DFT results

Calculations on orthorhombic Sc-Zr-Ru compound Sc5ZrRu6 (Immm) with GGA-PBEsol yield a softest optical mode frequency at q = 0 (negative if unstable) of 119.4 cm-1.
With SevenNet-0 (machine-learned potential), we obtain for hexagonal Co-Al compound Co5Al (P-62m) a softest optical mode frequency at q = 0 (negative if unstable) of 130.6 cm-1.
Calculations on tetragonal Sc-Ir-Cu compound Sc3Ir2Cu (P4/mmm) with PET-OMAD-S (machine-learned potential) yield a softest optical mode frequency at q = 0 (negative if unstable) of 79.52 cm-1.
Calculations on tetragonal ordered ZnS0.8Te0.2 (I-4) with GGA-PBEsol yield a softest optical mode frequency at q = 0 (negative if unstable) of 80.12 cm-1.
With MACE-MPA-0 (machine-learned potential), we obtain for tetragonal sodium cadmium titanium oxide (Na2CdTiO4) (I-4) a softest optical mode frequency at q = 0 (negative if unstable) of 119.2 cm-1.
Calculations on YRuZn2 (I4/mmm) with GGA-PBEsol yield a softest optical mode frequency at q = 0 (negative if unstable) of 109.9 cm-1.
Calculations on La2RuAlO6 (R-3) with SevenNet-0 (machine-learned potential) yield a softest optical mode frequency at q = 0 (negative if unstable) of 81.68 cm-1.
Calculations on orthorhombic B1 Cu1 Se2 (Pna21) with SevenNet-l3i5 (machine-learned potential) yield a softest optical mode frequency at q = 0 (negative if unstable) of 48.29 cm-1.
Calculations on tetragonal La-Zr compound LaZr8 (I4/mmm) with GGA-PBEsol yield a softest optical mode frequency at q = 0 (negative if unstable) of 50.50 cm-1.
Calculations on Ba2Cu6P3 (P-62m) with SevenNet-0 (machine-learned potential) yield a softest optical mode frequency at q = 0 (negative if unstable) of 53.78 cm-1.
Calculations on orthorhombic Sr-Ag-In compound SrAg2In5 (Immm) with PET-MAD-S 1.6 (machine-learned potential) yield a softest optical mode frequency at q = 0 (negative if unstable) of 39.35 cm-1.
With MACE-MPA-0 (machine-learned potential), we obtain for orthorhombic Ca-La-Au compound CaLa5Au6 (Immm) a softest optical mode frequency at q = 0 (negative if unstable) of 26.12 cm-1.